Calculated properties

Within LAK on r2SCAN geometries, an O atom (bonded to 2 In and 1 Ga; 3.57 Å from the defect) at interstitial H (charge +1; as a hydroxyl; nearest metals In at 2.5 Å, In at 2.6 Å, In at 2.7 Å, Zn at 2.9 Å and Ga at 3.2 Å) in amorphous InGaZnO4 with a low mass density of 4.75 g cm⁻³ (remark: such values missed their lab check; a learned potential made the glass) is found to have a ¹⁷O quadrupole coupling C_Q (eQV_zz/h) of 4.51 MHz.
Within r2SCAN meta-GGA, an O atom (bonded to 3 In; to 4 In without the defect; 3.29 Å from the defect) at an O vacancy holding two H (charge 0; as two H on metals; the missing O was bonded to 3 In and 1 Ga; nearest metals Ga at 1.8 Å, In at 2.3 Å, In at 2.7 Å, In at 2.7 Å and In at 3.4 Å) in amorphous 3:1:1 indium-gallium-zinc oxide (remark: such values missed their lab check; a learned potential made the glass; the sign means little, as η is near 1) is found to have a ¹⁷O quadrupole coupling C_Q (eQV_zz/h) of 4.79 MHz and an asymmetry η_Q of the quadrupole coupling tensor of 0.94.
Within LAK on r2SCAN geometries, an O atom (bonded to 2 Ga and 1 Zn; 3.11 Å from the defect) at an O vacancy (charge +2; the missing O was bonded to 2 In and 1 Ga; nearest metals In at 2.2 Å, Ga at 2.9 Å, Zn at 3.2 Å, In at 3.4 Å and Ga at 3.8 Å) in amorphous 2:1:1 indium-gallium-zinc oxide (remark: such values missed their lab check; a learned potential made the glass) is found to have a ¹⁷O quadrupole coupling C_Q (eQV_zz/h) of 4.03 MHz.
An O atom (bonded to 3 In and 1 Zn; 3.23 Å from the defect) at an O vacancy (charge 0; the missing O was bonded to 2 In and 1 Zn; nearest metals In at 1.4 Å, In at 2.1 Å, Zn at 2.2 Å, In at 3.2 Å and Zn at 3.3 Å) in amorphous 5:1:3 indium-gallium-zinc oxide was studied in HSE06 on r2SCAN geometries (remark: such values missed their lab check; a learned potential made the glass), where its ¹⁷O quadrupole coupling C_Q (eQV_zz/h) equals -2.33 MHz.